Se_C in cubic diamond (carbon) (charge -1, spin 1/2, about Cs symmetry, nucleus: C with 4 C at 1.52 to 1.56 Å, 2.54 Å from the atom with the most spin) was studied in HSE06 (remark: this charge is never the stable one; probably depends on the cell's size), where its ¹³C Fermi contact term a equals 38.2 MHz, its ¹³C anisotropic hyperfine parameter b (A∥ = a + 2b) equals 0.60 MHz, its atomic spin population (Voronoi partitioning) equals 0.013 electrons, its PAW-sphere s spin population of the atom equals 0.005 electrons and its p contribution to the site's PAW-sphere spin magnetisation equals -0.002 electrons.
Within DD-PBE0 on HSE06 geometries, the Al_Si–Mg_Si pair in 4H-silicon carbide [P63mc, No. 186] (4H polytype, charge 0, spin 3/2, on the hexagonal site of Si and the quasi-cubic site of Si, about Cs symmetry, nucleus: C with 3 Si at 1.86 to 1.87 Å and 1 Mg at 2.12 Å, 3.53 Å from the atom with the most spin) is found to have a ¹³C Fermi contact term a of 11.0 MHz, a ¹³C anisotropic hyperfine parameter b (A∥ = a + 2b) of 14.0 MHz and an atomic spin population (Voronoi partitioning) of 0.453 electrons.